Simulation summary

Task: estimate the harmonic transition-state theory on rev-vdW-DF2 result for the reaction Ni(iPr-dad)2* → Ni(CH3CH(CH3)NCHCHNC(CH3)CH3)(iPr-dad)* + H* on Ni/Si-terminated NiSi(111) precovered with 13.0 Si per nm² (1.54 nm² cell, iPr-dad: 1,4-diisopropyl-1,4-diazabutadiene) (remark: this method missed its lab check on clean surfaces' barriers; the surface itself rearranges; the search may have missed a lower arrangement of the layer).
Answer: log10 of the reverse rate constant in s⁻¹ at 300 °C, per site at unit coverages -8.5

Q: What does r2SCAN+rVV10 give for an unsupported (110) thin film of fluorite-structured CeO2 (Fm-3m) with 8 cation layers (H2O coverage of 1 per 42 Å² on each side) (remark: not checked against measurements; sensitive to the arrangement of H)?
A: The average cation Bader charge in cation layer 7 (counted from the surface with the higher vacuum level) is 2.38 e and the average cation Bader charge in cation layer 8 (counted from the surface with the higher vacuum level) is 2.37 e.

Task: estimate the HISS result for Hf_In with added H near the a-HfO2/a-In2O3 interface (in the amorphous In2O3, 3.0 Å away from interface 1) (remark: one site in one model; includes a wider rearrangement of the stack; not checked against measurements).
Answer: E_reaction (passivation, H2 reservoir) at E_F = E_midgap of amorphous In2O3, negative for exothermic -2.72 eV

Q: What does scalar-relativistic r2SCAN give for a free pair of neutral nitrogen and potassium atoms (positive sign corresponds to δ+ on K, lowest electronic state obtained)?
A: The electric dipole moment at an internuclear distance of 1.4 Å is 5.04 D, the electric dipole moment at an internuclear distance of 1.5 Å is 5.39 D, the electric dipole moment at an internuclear distance of 1.6 Å is 5.72 D, the electric dipole moment at an internuclear distance of 1.8 Å is 5.93 D, the electric dipole moment at an internuclear distance of 2 Å is 7.02 D and the electric dipole moment at an internuclear distance of 2.2 Å is 8.04 D.

Task: estimate the PBEsol ΔSCF on r2SCAN+rVV10 geometries result for a surface O atom (bonded to Si, and to Hf of the adsorbate; 0.2 Å below the adsorbate-free surface's top heavy atom; one of 2 alike) beside reacted HfF4 (split into F2Hf (on O) and 2 × F (on Si)) on dried a-SiO2 slab with a free OH coverage of 1.4 nm⁻² and strained Si exposed at the surface (areal coverage of 0.69 per square nanometer) (remark: its lab check passed, but had no case like this; one small patch, and a learned potential made the glass; the surface is metastable, as it has a lower form; other products may be lower).
Answer: O 1s XPS peak position on a binding-energy scale zeroed at the adsorbate-free surface's vacuum level and calibrated with one measured line 537.23 eV and binding energy offset of the oxygen 1s photoemission peak from the substrate's own peak -0.95 eV

Q: What does ωB97M-V//r2SCAN+rVV10 give for SiMe4 adsorbed on hydroxylated monoclinic HfO2(-111), with 2.3 terminal OH and 2.3 bridging OH per nm² (coverage 0.76 × 10¹⁴ cm⁻², molecular state) (remark: not checked against measurements)?
A: The adsorption energy E_ads (negative = exothermic) is -0.71 eV.

Task: estimate the optB88-vdW//r2SCAN+rVV10 result for the reaction SiH2(NEt2)2 → SiH(NEt2)2* + H* (SiH2(NEt2)2 = bis(diethylamino)silane) at a full inhibitor layer of aniline (bound by aniline → C6H6N* + ½ H2; 2.0 per nm²), less one molecule per cell, on clean W(110) surface (lateral cell area: 1.48 nm²) (remark: not checked against measurements).
Answer: saddle-point energy relative to the isolated reactants -3.45 eV, activation barrier from the adsorbed state 0.15 eV, inhibitor-induced shift in transition-state energy (inhibited minus uninhibited surface, each at its best site) -0.16 eV and energy change of reaction from isolated reactants to adsorbed products -3.64 eV

Q: What does r²SCAN give for an In atom (neighbours O at 2.12, 2.17, 2.18, 2.19, 2.31, 2.31 and 2.52 Å; nearest metal Zn at 2.94 Å) in a-In–Ga–Zn–O with cation ratio In:Ga:Zn = 2:1:3 (pristine structure from quench run 1) (remark: not checked against measurements; a learned potential made the glass)?
A: The initial-state In 1s binding energy relative to the average for indium in the defect-free film is -0.25 eV.

Task: estimate the r²SCAN result for a C_i center in 2H-AlN (ground-state configuration in each charge state) (remark: the spin is unsure; not checked against measurements).
Answer: lowest eigenvalue of the elastic dipole tensor in charge state 0 (positive for lattice expansion) 14.4 eV, second-largest principal component of the elastic dipole tensor for charge state 0 (positive if the defect expands the lattice) 14.8 eV and maximum eigenvalue of the elastic dipole tensor P_ij for q = 0 (positive = expansive) 22.3 eV

Task: estimate the transition-state theory on rev-vdW-DF2//r2SCAN+rVV10 (no better than guessing on published processes) result for the initial uptake of (1-ethyl-1,4-cyclohexadiene)(ethylbenzene)ruthenium after the inhibitor (dimethylamino)trimethylsilane (100 Pa; a layer with a one-molecule gap in each cell wherever it stays) on clean Ru(0001) vs. amorphous SiO2 with 4.1 OH/nm² (p_precursor = 10 Pa) (remark: this method missed its lab check on sticking probabilities; first steps on ideal surfaces, not a film's selectivity; one patch of a glass that a learned potential made; the limits are for a further step that takes 1 s or no time; the reference surface relaxed to a lower form; the slab has a lower form; this approach missed its lab check on selectivity; uptake on Ru(0001) may be too high; uptake on SiO2 is rough).
Answer: lower limit of log10 r_uptake(Ru(0001)) − log10 r_uptake(SiO2) at 150 °C 8.9, lower limit of log10 r_uptake(Ru(0001)) − log10 r_uptake(SiO2) at 250 °C 4.8, upper bound for the uptake rate on Ru(0001) relative to that on SiO2, as log10, at 150 °C 22.3 and upper bound for the uptake rate on Ru(0001) relative to that on SiO2, as log10, at 250 °C 21.9

Task: estimate the HSE06 on r2SCAN geometries result for an Al atom added to borophosphosilicate glass (3 B : 2 P : 14 Si) (q = 0, ensemble mean over amorphous models, lowest-energy site in each) (remark: not checked against measurements; the glass is a bond-switching model).
Answer: solution energy relative to an isolated Al atom -4.43 eV

Task: estimate the HISS + transition-state theory with r2SCAN prefactors result for interstitial H in amorphous InGaZnO4 (cooled at 3 K/ps) (168-atom sample no. 8) (remark: a learned potential made the glass; the activation energy is too high, to judge by measurements).
Answer: defect diffusivity at 100 °C in charge state +1, as log10(D in cm²/s) -18.5, defect diffusivity at 200 °C in charge state +1, as log10(D in cm²/s) -15.1, defect diffusivity at 300 °C in charge state +1, as log10(D in cm²/s) -12.8 and defect diffusivity at 400 °C in charge state +1, as log10(D in cm²/s) -11.2